When heavily doped GaSb (F-43m) with 1.56% substitution of Sb by Ge ([Ge] = 2.7×10²⁰ cm⁻³) (periodic dopant array, charge state q = 0, cell fixed to the undoped r2SCAN+rVV10 lattice, no SOC) is calculated with LAK on r2SCAN geometries (remark: not checked against measurements), the energy of the L valley above the CBM (undoped) is 0.129 eV, the doping shift ΔEL − ΔEc of the CB valley at L relative to the band edge is 0.006 eV, the EΔ − E_CBM (undoped, valley at k = 0.81 kX) is 0.464 eV and the Δ(E_valley − Ec), doped minus undoped, for the CB valley at 0.81 of Γ→X is 0.010 eV.
When heavily doped SiGe (F-43m) with 1.56% substitution of Ge by Zn ([Zn] = 3.7×10²⁰ cm⁻³) (non-SOC calculation, ordered alloy host at its undoped r2SCAN lattice constants, periodic neutral impurity array) is calculated with LAK on r2SCAN geometries (remark: not checked against measurements), the energy of the L valley above the CBM (undoped) is 0.451 eV and the doping shift ΔEL − ΔEc of the CB valley at L relative to the band edge is -0.006 eV.
When ZnTe (space group F-43m) doped with Br to 1.1×10²¹ cm⁻³ (6.25% substitution of Te) (periodic dopant array, charge state q = 0, cell fixed to the undoped r2SCAN+rVV10 lattice, no SOC) is calculated with r2SCAN meta-GGA (remark: not checked against measurements), the energy of the L valley above the CBM (undoped) is 0.355 eV and the doping shift ΔEL − ΔEc of the CB valley at L relative to the band edge is 0.191 eV.
When SiGe (F-43m) with Be on 6.25% of the Si sites (1.5×10²¹ cm⁻³) (ordered alloy, periodic array of neutral dopants, at the undoped r2SCAN lattice, no spin-orbit coupling) is calculated with r2SCAN meta-GGA (remark: not checked against measurements), the energy of the L valley above the CBM (undoped) is 0.421 eV and the doping shift ΔEL − ΔEc of the CB valley at L relative to the band edge is 0.037 eV.
When GaP (F-43m) with C on 6.25% of the P sites (1.5×10²¹ cm⁻³) (periodic array of neutral dopants, at the undoped r2SCAN lattice, no spin-orbit coupling) is calculated with TASK on r2SCAN geometries (remark: not checked against measurements), the energy of the L valley above the CBM (undoped) is 0.239 eV, the doping shift ΔEL − ΔEc of the CB valley at L relative to the band edge is -0.081 eV and the Ec(Γ) − E_CBM in the undoped host is 0.808 eV.
We ran LAK on r2SCAN geometries on GaSb (F-43m) with Zn on 6.25% of the Ga sites (1.1×10²¹ cm⁻³) (periodic array of neutral dopants, at the undoped r2SCAN+rVV10 lattice, no spin-orbit coupling) (remark: not checked against measurements) and found that its energy of the L valley above the CBM (undoped) is 0.132 eV, its doping shift ΔEL − ΔEc of the CB valley at L relative to the band edge is -0.019 eV, its EΔ − E_CBM (undoped, valley at k = 0.81 kX) is 0.467 eV and its Δ(E_valley − Ec), doped minus undoped, for the CB valley at 0.81 of Γ→X is -0.032 eV.
We ran r2SCAN meta-GGA on heavily doped GaP (F-43m) with 3.12% substitution of Ga by Sc ([Sc] = 7.7×10²⁰ cm⁻³) (neutral dopants in a periodic supercell, undoped r2SCAN lattice parameters, without SOC) (remark: not checked against measurements) and found that its energy of the L valley above the CBM (undoped) is 0.184 eV, its doping shift ΔEL − ΔEc of the CB valley at L relative to the band edge is 0.117 eV and its Ec(Γ) − E_CBM in the undoped host is 0.486 eV.
We ran TASK on r2SCAN geometries on heavily doped ZnTe (F-43m) with 1.56% substitution of Te by As ([As] = 2.8×10²⁰ cm⁻³) (periodic dopant array, charge state q = 0, cell fixed to the undoped r2SCAN+rVV10 lattice, no SOC) (remark: not checked against measurements) and found that its energy of the L valley above the CBM (undoped) is 0.262 eV and its doping shift ΔEL − ΔEc of the CB valley at L relative to the band edge is 0.009 eV.